| Compound | Symmetry | Case | Method | Remark | Result |
|---|---|---|---|---|---|
| ZrAl3 | I4/mmm | D0_23, relaxed (001)[110] shear | DFT-r2SCAN | - | energy increase ΔE relative to the unsheared crystal at 19.2% shear strain 162.5 meV/atom; energy increase ΔE relative to the unsheared crystal at 21% shear strain 187.3 meV/atom; energy increase ΔE relative to the unsheared crystal at 24.5% shear strain 232.9 meV/atom |
| Si2CN4 | Aea2 | Au(C), atoms exchanged with reservoirs of the pure elements | DFT-HSE06 | not checked against measurements | formation energy E_f of the defect with charge 0 for a Fermi level at the top of the valence band 6.72 eV; formation energy E_f of the defect with charge -1 for a Fermi level at the top of the valence band 8.74 eV; formation energy E_f of the defect with charge -2 for a Fermi level at the top of the valence band 11.98 eV; formation energy E_f of the defect with charge -3 for a Fermi level at the top of the valence band 15.62 eV |
| Si(OH)3–OSi(OSiH3)3 + H3O⁺(aq) (Si–O acid hydrolysis, SiO2 cluster model) | - | microsolvated by 3 extra waters, 1 mol/L etchant, associative route | ωB97M-V/SMD//B3LYP-D4 | this method missed its lab check; probably too high, as the hydronium must stay beside the bond | gas-phase electronic term ΔE‡_gas of the Gibbs energy of activation at 25 °C -11.2 kJ/mol; ΔΔG‡_solv (continuum model, 25 °C) 25.5 kJ/mol; zero-point component ΔE_ZPE of the Gibbs activation energy at 25 °C 8.3 kJ/mol; thermal correction to ΔH‡ at 25 °C (ZPE not included) -5.8 kJ/mol; contribution of the entropy of activation to ΔG‡ at 25 °C (−TΔS‡) 69.4 kJ/mol |
| pre-reaction complex of the gas-phase ligand exchange MoO2Br2 + Ga(CH3)3 → MoO2(CH3)Br + Ga(CH3)2Br | - | S = 0 | ωB97X-D3(BJ) | - | Ga-Br internuclear distance for the bond formed in going from reactants to products 4.87 Å; Mayer bond index of the Ga-Br bond that the reaction creates 0.00 |
| reactant complex of the gas-phase oxidative addition Rh(acac) + Cl2 → Rh(acac)Cl2 | - | triplet; acac: acetylacetonate | ωB97X-D3(BJ) | - | total Hirshfeld charge of the reactant 1 fragment -0.04 e; α minus β electron population on the first reactant's atoms 1.97 |
| bare MgO(100) | - | ordered monolayer of the sulfonic acid C8H18O3S (R-SO3H → RSO3* + H*, R = octyl, H* on a surface anion), 3.25 molecules per nm², 2 per cell | BEEF-vdW on rev-vdW-DF2 geometries | not checked against measurements | ΔE_rxn per molecule (vs uncoated surface + gas, negative if favourable) -2.37 eV |
| α-cristobalite SiO2(101) surface with 4.9 single silanol groups per nm² | - | band of the Hf-O stretch of OH bonded to Hf (mixed with the bend of OH bonded to Hf; the 3rd highest in wavenumber of 3 such; 2 modes per cell) at the reacting site before the step Hf-O-H* + SiH(NMe2)3 → Hf-O-SiH(NMe2)2* + HNMe2 (earlier: HfCl4 binds at O-H and loses Cl as HCl, then H2O replaces the grafted group's Cl with OH, releasing HCl (three times)), supercell cross-section 1.6 nm² | r2SCAN+rVV10 | such values missed their lab check in r2SCAN+rVV10 | harmonic wavenumber of the lowest mode in the band 536 cm⁻¹; upper end of the band's harmonic frequency range 552 cm⁻¹; harmonic infrared absorption frequency for surface-normal polarisation 538 cm⁻¹; harmonic wavenumber for an electric field parallel to the surface 546 cm⁻¹ |
| AlAs | F-43m | stretched along [221], otherwise unconstrained | DFT-r2SCAN | - | separation of the aluminum–arsenic neighbours most extended by the load at 0% applied tensile strain 2.457 Å; separation of the aluminum–arsenic neighbours most extended by the load at 1% applied tensile strain 2.469 Å; separation of the aluminum–arsenic neighbours most extended by the load at 2.5% applied tensile strain 2.488 Å; separation of the aluminum–arsenic neighbours most extended by the load at 5% applied tensile strain 2.522 Å; separation of the aluminum–arsenic neighbours most extended by the load at 7.5% applied tensile strain 2.560 Å; separation of the aluminum–arsenic neighbours most extended by the load at 10% applied tensile strain 2.602 Å |
| uncovered (111) face of rhodium | - | band of the wag of NH2 bonded to N and Rh (mixed with the bend of NH bonded to N and two Rh; one mode per cell) at the reacting site after the step N2H4 → NHNH2* + H* (N2H4 dissociates at a bond to H), supercell cross-section 1.0 nm² | rev-vdW-DF2 | such values missed their lab check in r2SCAN+rVV10; the product may have lower forms | harmonic normal-mode frequency 1018 cm⁻¹ |
| the product complex of the gas-phase protolysis MoH2Cl2 + H2 → MoH3Cl + HCl | - | triplet | ωB97X-D3(BJ) | - | molybdenum–chlorine distance for the bond that the reaction cleaves 2.61 Å; Mayer bond order of the Mo–Cl bond broken in the reaction 0.36; length of the H-H bond cleaved in the reaction 2.88 Å; Mayer BO for the H-H bond that undergoes cleavage 0.00; Mo-H internuclear distance for the bond formed in going from reactants to products 1.68 Å; Mayer bond index of the Mo-H bond that the reaction creates 0.98 |
| tetragonal (P42/nmc) HfO2 with Al on 6.25% of the cation sites and Ta on 6.25% of the cation sites | - | clamped to the polar phase's (001) plane at +2% biaxial strain, in its own lowest orientation, one quasi-random Hf28Al2Ta2O64 cell | DFT (LDA) | the same calculation in r2SCAN+rVV10 missed its lab check; the tetragonal cell is distorted, and is tetragonal only on average | relative phase energy with the monoclinic film taken as zero 104.1 meV per formula unit |
| Mg in place of one Ru atom 0.3 Å below the Ru(10-11) surface | - | - | BEEF-vdW on rescaled rev-vdW-DF2 geometries | the same calculation in rev-vdW-DF2 missed its lab check on pure metals | substitution energy of Mg for Ru relative to bulk Mg and bulk Ru -0.71 eV; segregation energy relative to the equivalent site 4.4 Å below the surface (negative if this site is favored) -1.25 eV |
| a free-standing (010) film of 6 cation layers cut from antipolar orthorhombic (Pbca) Hf0.5Zr0.5O2 | - | indexed on a 10.0 × 5.2 × 5.1 Å cell, Hf and Zr in alternate planes, at +1.5% biaxial strain, bare | r2SCAN+rVV10 | not checked against measurements; it may have no barrier to the lower form; only metastable | surface energy (mean of both faces, relative to the equally strained crystal) 1.94 J/m^2; energy relative to the unstrained bulk monoclinic (P21/c) phase 567.7 meV per cation; relative energy (vs. this slab's lowest-energy structure found) 40 meV per cation; magnitude of the vacuum potential step across the slab 0.04 eV |
| amorphous oxide with a metal composition of In:Ga:Zn = 3:1:2 | - | O atom (bonded to 3 In and 1 Zn; 2.89 Å from the defect) at an O vacancy (charge 0; the missing O was bonded to 3 In and 1 Ga; nearest metals In at 1.5 Å, Ga at 1.8 Å, In at 2.3 Å, In at 2.4 Å and Zn at 3.0 Å) | HSE06 on r2SCAN geometries | such values missed their lab check; a learned potential made the glass; it may ionize in a larger cell | ¹⁷O NMR quadrupolar coupling parameter C_Q -3.54 MHz |
| reaction MoH2Cp2* → MoH2(Cp)* + (Cp)* on Mo(321) precovered with 6.6 CO per nm² | - | cell cross-section 1.67 nm^2 | RPBE//rev-vdW-DF2 | an adsorbate's ring lies on the surface, and has nearly left its metal; the barrier may be too high, as the path starts above the reactants' lowest state | activation energy (E_a) relative to the adsorbed reactant state 0.74 eV |
| AlN | - | V(N)–Hf(Al) center, N↑ − N↓ equivalent to 0 μB at q = +2 and 1 μB at q = +1 | DFT-HSE06 | the pair isn't bound at some charges; such values missed their lab check | lattice relaxation energy in charge state +2, starting from the relaxed structure of charge state +1 0.72 eV; Huang-Rhys parameter for charge state +2, from the relaxed geometry of charge state +1 14; energy of the effective phonon mode at charge +2, 1D configuration coordinate for the +2/+1 transition 43 meV; lattice relaxation energy in charge state +1, starting from the relaxed structure of charge state +2 0.73 eV; Huang-Rhys parameter for charge state +1, from the relaxed geometry of charge state +2 14; energy of the effective phonon mode at charge +1, 1D configuration coordinate for the +2/+1 transition 45 meV |
| decomposition of SiCl4* to SiCl3* + Cl* on the Ni/Si termination of NiSi(111) in the presence of preadsorbed nickel (7.8 atoms/nm²) | - | cell cross-section 1.16 nm^2 | optB88-vdW//rev-vdW-DF2 | the same calculation in rev-vdW-DF2 missed its lab check on clean surfaces' barriers; DFT didn't follow the whole path; it binds differently on the clean surface | transition-state destabilisation relative to the clean surface, both energies referenced to the gas (positive = less stable) -0.82 eV |
| missing O atom near the interface of SiO2 on a relaxed Si0.25Ge0.75(001) substrate | - | d = 4.0 Å from interface 1 into a-SiO2, local coordination 2 × Si | DFT-r2SCAN | one site in one model; shallow levels aren't counted | sole stable charge state within the Si0.25Ge0.75 band gap 0.00 e |
| short-circuited Ir(111)/Hf0.5Zr0.5O2(111)/Ir(111) capacitor with the film in the ferroelectric Pca2_1 phase | - | 6 cation planes thick, ordered alloy, fcc Ir strained to fit the film, abrupt single-domain model, polarization counted from cubic fluorite, with 1/2 N added for each outermost cation at its top interface, polarized toward the top interface | PBEsol on r2SCAN+rVV10 geometries | not checked against measurements | change in the top electron barrier on going from the stoichiometric to the off-stoichiometric interface 0.02 eV |
| BiSbTe3 | P2/m | Li(i), atomically ordered alloy | r2SCAN+rVV10 with HSE06 band edges + a hydrogenic model with r2SCAN's band mass | an unsure finite-size correction; a lower state may be missing; spin-orbit coupling matters here, and is left out; this method missed its lab check | trap level E_t − E_v (+1/0) 0.60 eV; trap depth E_c − E_t (+1/0) 0.00 eV |
| α-AlF3(01-12), 5c site | - | reaction Al* + 3 F* + 3 H2O(g) → Al vacancy + Al(OH)3(g) + 3 HF(g) at a top Al atom (originally bonded to 5 F), 1.92 nm^2 surface supercell | rev-vdW-DF2//r2SCAN+rVV10 | r2SCAN+rVV10 missed its lab check on which materials etch | overall reaction energy, normalized per atom removed 6.17 eV |
| CH3C(CH2)CH3 adsorbate on the Al termination of θ-CuAl2(001) with an existing nitrogen adlayer of 8.2 atoms nm⁻² | - | cell cross-section 1.46 nm^2 | RPBE//rev-vdW-DF2 | the same calculation in rev-vdW-DF2 missed its lab check on clean surfaces; the surface itself rearranges; the layer rearranges into a higher form than its reference, and a lower one may exist; the layer has a lower arrangement that the search missed; the search may have missed a lower arrangement of the layer; may include a further rebuilding of the surface | E_ad (negative = bound) -0.26 eV; adsorption energy penalty vs. the clean surface (positive = weaker binding) -0.15 eV |
| O at an interstitial site near the interface between (11-20)-oriented 4H-SiC and its SiO2 overlayer | - | 1.1 Å into the 4H-SiC from interface 2, bonded to 2 Si at charge 0, bonded to 2 Si at charge -2, Fermi level at the VBM of 4H-SiC, against O2 molecules | HISS | one site in one model; its rebonding leaves an atom further out short of a bond; not converged with the cell's size; its depth differs with its charge; not checked against measurements | defect formation energy in charge state -2 5.04 eV |
| InSb | - | Pd(In) | DD-RSH-CAM | this charge state isn't settled | nearest-neighbor Pd-Sb distance (charge state -1) 2.58 Å; Pd displacement from the ideal lattice site, charge state -1 0.05 Å |
| N on O's site near the interface of amorphous Al2O3 on amorphous InGa3Zn2O8 | - | 6.3 Å into the amorphous InGa3Zn2O8 from interface 1 | TASK | one site in one model; a metastable level in HSE06; includes a wider rearrangement of the stack; its depth differs with its charge; the same calculation in HSE06 missed its lab check | (+2/+1) charge transition level above the VBM of amorphous InGa3Zn2O8 1.44 eV |
| monoclinic HfO2 | - | Y(Hf)–F(O) center, charge -1, spin 1/2, on the O site with 3 Hf at a mean 2.08 Å, about C1 symmetry, nucleus: Y with 6 O at 2.15 to 2.33 Å and 1 F at 2.24 Å, part of the defect, 4.22 Å from the atom with the most spin | r2SCAN on HSE06 geometries | hardly checked against measurements for such a metal; the isotropic part lacks core polarization | isotropic HFCC of ⁸⁹Y 0.08 MHz; Y-89 axial HFCC b (A∥ = a_iso + 2b) 0.03 MHz |
| β-Si3N4 | P6_3/m | Si(N)–Hf(Si) center, charge -2, spin 1/2, on the N site with 3 Si at a mean 1.74 Å, about C1 symmetry, nucleus: Si with 3 N at 1.78 to 1.83 Å and 1 Si at 2.39 Å, 2.39 Å from the atom with the most spin | DD-PBE0 on HSE06 geometries | - | Voronoi spin population of the atom 0.173 electrons |
| H3PO4-assisted aqueous hydrolysis of the B-N bond in the boron nitride cluster model B(NH2)(OH)-NHB(NH2)2 | - | microsolvated by 3 extra waters, 1 mol/L etchant, associative route | r2SCAN-D4/SMD//B3LYP-D4 | this method missed its lab check; probably overstates the barrier, as another protonated group would leave first | effective activation Gibbs energy at 25 °C (maximum rise above the lowest preceding minimum, reactants included) 27.1 kJ/mol; log10 of the pseudo-first-order Eyring rate constant per bond in s⁻¹ at 25 °C and 1 mol/L etchant 8.1 |
| amorphous In-Zn oxide (In:Zn = 5:1) | - | In atom (with a share of the trapped electrons; neighbours O at 2.15, 2.19, 2.25, 2.29 and 2.37 Å; nearest metal Zn at 2.88 Å; 2.88 Å from the defect) at interstitial H (charge -1; as a hydroxyl; nearest metals Zn at 2.5 Å, In at 2.7 Å, In at 2.9 Å, In at 2.9 Å and In at 3.1 Å) | DFT-r2SCAN | a learned potential made the glass; it may ionize in a larger cell; metals trap two of the electrons, and in HSE06 such forms are almost never as stable as charge +1; includes a lasting rearrangement of the glass | sphere-projected s population difference for the same atom (defective minus defect-free) 0.09 |
| amorphous oxide with a metal composition of In:Ga:Zn = 5:1:6 | - | O atom (bonded to 3 In and 1 Zn; 3.71 Å from the defect) at interstitial H (charge -1; as a hydroxyl; nearest metals Zn at 2.4 Å, In at 2.4 Å, Zn at 2.4 Å, In at 2.5 Å and Zn at 2.9 Å) | LAK on r2SCAN geometries | such values missed their lab check; a learned potential made the glass; the structure isn't a minimum in HSE06; it may ionize in a larger cell; metals trap two of the electrons, and in HSE06 such forms are almost never as stable as charge +1; the sign means little, as η is near 1 | ¹⁷O NMR quadrupolar coupling parameter C_Q 1.93 MHz |
| AlClF2 on Al/Ru-terminated RuAl(110) | - | - | optB88-vdW//rev-vdW-DF2 | the same calculation in rev-vdW-DF2 missed its lab check; some starts fell apart, so it may be short-lived | E_ad (negative = bound) -2.03 eV; formation energy ΔE_f with respect to solid aluminum and gaseous HCl, HF and H2 -5.84 eV |
| Wulff-shaped particle of brookite (Pbca) TiO2 | - | with H2O at Δμ = -1.5 eV (relative to the free molecule, 0 K), neglecting all but bulk and surface energies | LDA on r2SCAN+rVV10 geometries | the same calculation in r2SCAN+rVV10 missed its lab check; probably wrong, as the bulk phases come out in the wrong order | equivalent sphere diameter above which it is more stable than the rutile (P42/mnm) phase (at that phase's density) 3.6 nm |